r2SCAN+rVV10 gives InS [R3m, No. 160] a calculated single-layer band gap of 2.31 eV and a calculated monolayer direct band gap of 2.39 eV.

r2SCAN+rVV10 gives GaSBr [Pca2_1, No. 29] a ΔEf of -0.88 eV atom⁻¹.

r2SCAN with HSE06 band edges predicts that a vanadium-on-Sn substitution in Sn3Zn3Cu6Se4S8 [Cm, No. 8] (site 2a at 0.67 0 0.84, in the growth that favours it most) has a formation energy (EF = Eg/2) of 1.12 eV.

DFT (r2SCAN) gives a substitutionally disordered alloy of ScxBi1−xVO4 (x = 0.25) [I4_1/amd, No. 141] a ΔEf of -2.36 eV atom⁻¹.

hybrid DFT (HSE06) gives the perovskite CdCsF3 (110) surface (terminated by half a plane of F over CsCdF, from the bulk band edges) an ionization energy of 8.75 eV.

DFT (r2SCAN) gives the RhVAs (001) surface [Pnma, No. 62] (terminated by V over As, from the bulk band edges) an ionization energy of 4.10 eV.

hybrid DFT (HSE06) gives a Ni-on-Cu substitution (Ni_Cu) in emplectite CuBiS2 a (+1/0) charge transition level above the VBM of 0.51 eV and a (+1/0) charge transition level below the CBM of 0.79 eV.

r2SCAN with HSE06 band edges gives a N-on-O substitution (N_O) in double perovskite UMgSr2O6 (site 4e at 0.18 0.21 0.46, in the growth that favours it most) (remark: further charges may be stable) a formation energy (EF = Eg/2) of 3.67 eV.